Calculated properties

BiCuW2O8 (P-1), Bi vacancy by r2SCAN with HSE06 band edges (remark: further charges may be stable) → (2-/3-) CTL above the VBM 0.59 eV, (2-/3-) CTL below the CBM 1.76 eV